DFT-r2SCAN gives AgZnGaS3 (C2221) a clamped-ion permittivity ε∞ computed with the r2SCAN functional of 6.01.